Simulation summary

monoclinic HgZn₃Te₂S₂ (space group Cm, No. 8) by HSE => mixing enthalpy with respect to Cm HgZn₃S₄ and Cm HgZn₃Te₄ 69.37 meV atom⁻¹